DFT results

We ran DFT-r2SCAN on TiNiGe (space group Pnma, no. 62) (ε_biax = -0.75% in the (001) plane) (remark: without LO-TO splitting) and found that its ω_max(Γ) is 319 1/cm.
We ran DFT-PBEsol on CsPbGaCl6 (space group P312, no. 149) and found that its calculated band gap Eg is 3.3 eV.
When TaPt2S3Se3 (space group P3m1, no. 156) is calculated with r2SCAN+rVV10, the density of states within about 0.2 eV of the Fermi energy is 0.242 states/eV per atom.
When Ag2SiS3 (space group Cc, no. 9) (at 4 GPa) is calculated with DFT-PBEsol, the largest S–ligand distance in the first coordination shell is 2.493 Å and the change in cell volume is -5.828 %.
When SnSi3Ge4 (space group R3m) is calculated with GFN1-xTB (tight binding) (remark: doubtful: the gap is so narrow that the bands may be crossed or inverted), the calculated band gap Eg is 0.1 eV.
When Fe3Ge (space group Pm-3m) is calculated with PBEsol+DMFT, the largest local d moment surviving at long times in the paramagnet is 1.760 μ_B, the largest instantaneous d-shell moment m_inst is 2.313 μ_B and the quasi-particle mass in units of the bare band mass is 4.707.
When Hg4Se3S (space group Amm2, no. 38) (uniaxial ε_[010] = -4.5%, ε⊥ = 0) is calculated with AM05, the strain-induced change in total energy is 12.69 meV atom⁻¹ and the σ (uniaxial, tension positive) is -3.217 GPa.
When Mg5S2Te3 (space group I-4m2, no. 119) (+5.4% shear, axes [110] and [001]) is calculated with DFT-r2SCAN, the average distance from each atom to its closest neighbor is 2.626 Å, the shortest bond length from Mg to its first coordination sphere is 2.482 Å and the largest Mg–ligand distance in the first coordination shell is 2.791 Å.
When Y2CuAgSe4 (space group Cm) is calculated with DFT-r2SCAN, the average distance from Cu to its 4 nearest neighbors is 2.539 Å and the average distance from Ag to its 4 nearest neighbors is 2.617 Å.
We ran DFT (LDA) on CuMoO4-III (remark: not the ground state) and found that its net spin moment is 0.0 μB per atom.
We ran DFT (LDA) on Ga5PAs4 (space group Imm2, no. 44) (remark: doubtful: it includes the strain energy of another functional's geometry) and found that its formation energy is -0.3 eV/atom.
We ran r2SCAN+SOC on Cu2HgSnSeSTe2 (space group P1, no. 1) and found that its density of states within about 0.4 eV of the Fermi energy is 0.097 states/eV per atom.
When Ca3In3S3ICl2 (space group Cm, no. 8) is calculated with optB88-vdW (remark: doubtful), the me* is 1.09 mₑ.
When GaB4As5 (space group Cm, no. 8) is calculated with DFT (LDA), the volume is 15 Å³/atom.
When CaCu2Ag2 (space group I4/mmm, no. 139) is calculated with optB88-vdW, the density of states within about 0.2 eV of the Fermi energy is 0.370 states/eV per atom.
When MgCdZn4Se4STe (space group P1, no. 1) is calculated with DFT-PBEsol, the directional harmonic mean hole mass ⟨1/mh*⟩⁻¹ is 0.296 mₑ, the modulus of rigidity (Hill average) is 21.97 GPa, the VRH-averaged elastic modulus E is 58.51 GPa, the highest zone-center phonon frequency of the computed cell is 338.4 1/cm, the mixing energy relative to Mg2Zn4Se4STe and Cd2Zn4Se4STe in the P1 structure is 3.544 meV atom⁻¹ and the Poisson's ratio νH in the Hill approximation is 0.332.